Q: What does DFT-r2SCAN give for the (110) surface of O6 Sr3 W1 (space group C2/m) (outermost layer half a plane of Sr, subsurface O, from the bulk band edges)?
A: The ionization potential (IP) is 3.72 eV.

Task: estimate the DFT-HSE06 result for the (010) surface of Ag2 O4 Si1 Zn1 (space group Pc) (outermost layer O, subsurface AgZnO, from the bulk band edges).
Answer: ionization potential (IP) 6.88 eV

Q: What does DFT-HSE06 give for the (10-1) surface of Hg1 Mg1 S2 (space group Cm) (outermost layer Hg1 Mg1 S2, subsurface MgHgS, from the bulk band edges)?
A: The ionization potential (IP) is 6.63 eV.

Q: What does DFT-HSE06 give for the (001) surface of Al4 O15 Sr6 Y2 (space group C2) (outermost layer half a plane of Sr, subsurface O, from the bulk band edges)?
A: The ionization potential (IP) is 4.63 eV.

Q: What does DFT-r2SCAN give for the (11-20) surface of B12 Ba1 H12 (space group P31c) (outermost layer half a plane of H, subsurface half a plane of H, half a plane of H, B, BH, B, half a plane of H and B, from the bulk band edges)?
A: The ionization potential (IP) is 7.95 eV.

Task: estimate the DFT-r2SCAN result for the (010) surface of Bi1 O4 Zr1 (space group P-1) (outermost layer 2 O, subsurface Bi, from the bulk band edges).
Answer: ionization potential (IP) 5.79 eV

Task: estimate the DFT-r2SCAN result for the (0001) surface of S3 Sc2 (space group R-3) (outermost layer half a plane of Sc, subsurface 3 S, from the bulk band edges).
Answer: ionization potential (IP) 4.47 eV

Task: estimate the DFT-HSE06 result for the (001) surface of CuInTeS (space group I212121) (ending in half a plane of Te over In, from the bulk band edges).
Answer: ionization potential (IP) 4.68 eV

Q: What does DFT-r2SCAN give for the (110) surface of Be1 Hg1 Se2 (space group I-42d) (outermost layer Se, subsurface HgBe, from the bulk band edges)?
A: The ionization potential (IP) is 5.77 eV.

Task: estimate the r²SCAN+rVV10 result for the (10-1) surface of BiAlS3 (space group P21/c) (ending in S over S and S, from the bulk band edges).
Answer: ionization potential (IP) 6.48 eV

Q: What does DFT-HSE06 give for the (100) surface of O8 Sr6 Ti1 (space group Fm-3m) (outermost layer Sr2TiO4, subsurface O, from the bulk band edges)?
A: The ionization potential (IP) is 5.07 eV.

Q: What does DFT-r2SCAN give for the (001) surface of Ga1 In3 N4 (space group Cm) (outermost layer half a plane of In, subsurface In and N, from the bulk band edges)?
A: The ionization potential (IP) is 4.69 eV.